First-principles data

the Bethe-Salpeter equation for an X-ray absorption spectrum (on r2SCAN's bands) gives alpha-NF3 a X-ray absorption cross section at the first maximum of the fluorine K edge from the Bethe–Salpeter equation of 4.80 Mb.